First-principles data

* bare monoclinic ZrO2(001), ordered monolayer of the thiol C6H6S (R-SH → RS* + H*, R = phenyl, H* on a surface anion), 3.73 molecules per nm², 1 per cell: BEEF-vdW on rev-vdW-DF2 geometries (remark: this kind of calculation missed its lab check; such changes were mostly too negative; the surface may rebuild to a lower form) ΔWF upon coating (vacuum-level offset, band bending not included) -0.96 eV
* α-Al₂O₃ (surface orientation (11̄02), no adsorbates), ordered monolayer of the sulfonic acid C4H10O3S (R-SO3H → RSO3* + H*, R = butyl, H* on a surface anion), 4.11 molecules per nm², 1 per cell: optB88-vdW on rev-vdW-DF2 geometries (remark: this kind of calculation missed its lab check; such changes were mostly too negative) ΔWF upon coating (vacuum-level offset, band bending not included) -1.16 eV
* bare Al(111) surface, ordered monolayer of the carboxylic acid C13H23F3O2 (R-COOH → RCOO* + ½ H2, R = 12,12,12-trifluorododecyl), 4.84 molecules per nm², 1 per cell: optB88-vdW on rev-vdW-DF2 geometries (remark: this kind of calculation missed its lab check; such changes were mostly too negative; noisy by about 0.05 eV; a thicker slab binds a little more weakly) WF shift vs. uncoated substrate -0.03 eV
* bare ZrN(100) surface, ordered monolayer of the carboxylic acid C19H38O2 (R-COOH → RCOO* + ½ H2, R = octadecyl), 4.77 molecules per nm², 1 per cell: rev-vdW-DF2 (remark: this kind of calculation missed its lab check; such changes were mostly too negative) WF shift vs. uncoated substrate 0.17 eV
* pristine (110) surface of rutile SnO₂, ordered monolayer of the thiol C7H8S (R-SH → RS* + H*, R = benzyl, H* on a surface anion), 2.33 molecules per nm², 1 per cell: BEEF-vdW on rev-vdW-DF2 geometries (remark: this kind of calculation missed its lab check; sensitive to the slab's thickness; such changes were mostly too negative) ΔWF upon coating (vacuum-level offset, band bending not included) -0.88 eV
* bare Rh(111) surface, ordered monolayer of the carboxylic acid C7H6O2 (R-COOH → RCOO* + ½ H2, R = phenyl), 4.6 molecules per nm², 2 per cell: BEEF-vdW on rev-vdW-DF2 geometries (remark: this kind of calculation missed its lab check; such changes were mostly too negative) WF shift vs. uncoated substrate -1.69 eV
* bare Ta(110) surface, ordered monolayer of the carboxylic acid C5H10O2 (R-COOH → RCOO* + ½ H2, R = butyl), 3.72 molecules per nm², 2 per cell: BEEF-vdW on rev-vdW-DF2 geometries (remark: this kind of calculation missed its lab check; such changes were mostly too negative; a carboxylate has bent over, and binds through its carbon too) WF shift vs. uncoated substrate -1.26 eV
* bare Cu(100) surface, ordered monolayer of the phosphonic acid C6H2F5O3P (R-PO(OH)2 → RPO3H* + ½ H2, R = pentafluorophenyl), 3.16 molecules per nm², 2 per cell: rev-vdW-DF2 (remark: this kind of calculation missed its lab check; such changes were mostly too negative) WF shift vs. uncoated substrate -0.07 eV
* bare Re(0001) surface, ordered monolayer of the phosphonic acid C4H11O3P (R-PO(OH)2 → RPO3H* + ½ H2, R = butyl), 5.08 molecules per nm², 1 per cell: rev-vdW-DF2 (remark: this kind of calculation missed its lab check; such changes were mostly too negative) WF shift vs. uncoated substrate -2.78 eV
* bare NiAl(110), ordered monolayer of the carboxylic acid C8H8O2 (R-COOH → RCOO* + ½ H2, R = benzyl), 3.46 molecules per nm², 2 per cell: optB88-vdW on rev-vdW-DF2 geometries (remark: this kind of calculation missed its lab check; such changes were mostly too negative; noisy by about 0.05 eV) WF shift vs. uncoated substrate -1.41 eV
* clean monoclinic HfO₂(001), ordered monolayer of the phosphonic acid C6H2F5O3P (R-PO(OH)2 → RPO3H* + H*, R = pentafluorophenyl, H* on a surface anion), 1.9 molecules per nm², 1 per cell: rev-vdW-DF2 (remark: this kind of calculation missed its lab check; such changes were mostly too negative; the surface may rebuild to a lower form; protons moved, so the layer isn't quite the equation's product; includes a rearrangement of the surface; the reference surface relaxed to a lower form) ΔWF upon coating (vacuum-level offset, band bending not included) -1.20 eV
* Si(111), with one OH on each top Si atom, ordered monolayer of the aminosilane C12H29NSi (O-H* + R-SiMe2(NMe2) → O-SiMe2R* + HNMe2, R = octyl), 2.61 molecules per nm², 1 per cell: optB88-vdW on rev-vdW-DF2 geometries (remark: this kind of calculation missed its lab check; such changes were mostly too negative) ΔWF upon coating (vacuum-level offset, band bending not included) -0.20 eV
* bare Pd(111) surface, ordered monolayer of the phosphonic acid C8H19O3P (R-PO(OH)2 → RPO3H* + ½ H2, R = octyl), 5.09 molecules per nm², 1 per cell: rev-vdW-DF2 (remark: this kind of calculation missed its lab check; r2SCAN+rVV10's magnetism here may be an artefact; such changes were mostly too negative) WF shift vs. uncoated substrate -1.66 eV
* bare tetragonal SrTiO3(001), SrO-ended, ordered monolayer of the phosphonic acid C8H19O3P (R-PO(OH)2 → RPO3H* + H*, R = octyl, H* on a surface anion), 4.95 molecules per nm², 3 per cell: optB88-vdW on rev-vdW-DF2 geometries (remark: this kind of calculation missed its lab check; such changes were mostly too negative) ΔWF upon coating (vacuum-level offset, band bending not included) 1.76 eV
* bare Pt(111) surface, ordered monolayer of the thiol C2H6S (R-SH → RS* + ½ H2, R = ethyl), 4.28 molecules per nm², 2 per cell: r²SCAN+rVV10 on rev-vdW-DF2 geometries (remark: this kind of calculation missed its lab check; such changes were mostly too negative) WF shift vs. uncoated substrate -2.26 eV
* bare Ir(111) surface, ordered monolayer of the thiol C6H5F9S (R-SH → RS* + ½ H2, R = 1H,1H,2H,2H-perfluorohexyl), 2.24 molecules per nm², 1 per cell: optB88-vdW on rev-vdW-DF2 geometries (remark: this kind of calculation missed its lab check; such changes were mostly too negative; noisy by about 0.05 eV) WF shift vs. uncoated substrate -0.46 eV
* bare TiN(100) surface, ordered monolayer of the alcohol C18H38O (R-OH → RO* + ½ H2, R = octadecyl), 4.48 molecules per nm², 2 per cell: optB88-vdW on rev-vdW-DF2 geometries (remark: this kind of calculation missed its lab check; such changes were mostly too negative; noisy by about 0.05 eV) WF shift vs. uncoated substrate 0.12 eV
* adsorbate-free wurtzite-structure ZnO(101̄0), ordered monolayer of the thiol C6H6S (R-SH → RS* + H*, R = phenyl, H* on a surface anion), 3.98 molecules per nm², 2 per cell: rev-vdW-DF2 (remark: this kind of calculation missed its lab check; such changes were mostly too negative) ΔWF upon coating (vacuum-level offset, band bending not included) -0.87 eV
* bare Nb(110) surface, ordered monolayer of the carboxylic acid C11H5F17O2 (R-COOH → RCOO* + ½ H2, R = 1H,1H,2H,2H-perfluorodecyl), 3.72 molecules per nm², 2 per cell: rev-vdW-DF2 (remark: this kind of calculation missed its lab check; such changes were mostly too negative; a carboxylate has bent over, and binds through its carbon too) WF shift vs. uncoated substrate 1.04 eV
* bare RuAl(110) surface, ordered monolayer of the thiol C7H8S (R-SH → RS* + ½ H2, R = benzyl), 3.99 molecules per nm², 2 per cell: optB88-vdW on rev-vdW-DF2 geometries (remark: this kind of calculation missed its lab check; r2SCAN+rVV10's magnetism here may be an artefact; such changes were mostly too negative; noisy by about 0.05 eV) WF shift vs. uncoated substrate -1.06 eV
* bare Mo(110), ordered monolayer of the phosphonic acid C11H26NO3P (R-PO(OH)2 → RPO3H* + ½ H2, R = 11-aminoundecyl), 3.58 molecules per nm², 1 per cell: optB88-vdW on rev-vdW-DF2 geometries (remark: this kind of calculation missed its lab check; such changes were mostly too negative; noisy by about 0.05 eV) WF shift vs. uncoated substrate -1.86 eV
* bare GaN(101̄0) surface, ordered monolayer of the carboxylic acid C7H5F9O2 (R-COOH → RCOO* + H*, R = 1H,1H,2H,2H-perfluorohexyl, H* on a surface anion), 2.03 molecules per nm², 1 per cell: r²SCAN+rVV10 on rev-vdW-DF2 geometries (remark: this kind of calculation missed its lab check; such changes were mostly too negative) ΔWF upon coating (vacuum-level offset, band bending not included) -0.06 eV
* bare WC(0001), ending in W, ordered monolayer of the carboxylic acid C11H5F17O2 (R-COOH → RCOO* + ½ H2, R = 1H,1H,2H,2H-perfluorodecyl), 3.42 molecules per nm², 1 per cell: optB88-vdW on rev-vdW-DF2 geometries (remark: this kind of calculation missed its lab check; such changes were mostly too negative; noisy by about 0.05 eV; a carboxylate has bent over, and binds through its carbon too) WF shift vs. uncoated substrate 0.44 eV
* β-Mo₂N, clean (001) surface, ordered monolayer of the carboxylic acid C19H38O2 (R-COOH → RCOO* + ½ H2, R = octadecyl), 3.69 molecules per nm², 2 per cell: r²SCAN+rVV10 on rev-vdW-DF2 geometries (remark: this kind of calculation missed its lab check; r2SCAN+rVV10's magnetism here may be an artefact; such changes were mostly too negative) WF shift vs. uncoated substrate -0.82 eV